DFT results

r2SCAN predicts that the point defect Na_Si in beta-silicon nitride (charge -3) has an off-center displacement of Na of 0.15 angstrom.